{"formula": "InGa2Al", "sg": "P4/mmm", "xc": "r2SCAN meta-GGA", "density ρ [g/cm3]": 5.999, "mean nearest-neighbor separation [Å]": 3.006, "lattice parameter along the a axis [Å]": 4.251, "c-axis lattice parameter [Å]": 4.309, "mean bond length between the Al site and its 14 nearest neighbours [Å]": 3.195}
{"formula": "GeSi6C", "sg": "P3m1", "xc": "DFT (PBEsol)", "lowest zone-centre optic mode frequency (negative when imaginary) [cm⁻¹]": 67.82}
{"formula": "LaAg3Ga", "sg": "Cm", "xc": "BEEF-vdW", "enthalpy of formation [eV per atom]": -0.27}
{"formula": "In2Ga2AlSb5", "sg": "I-4m2", "xc": "DFT (PBEsol)", "volume per atom [Å³/atom]": 31.1}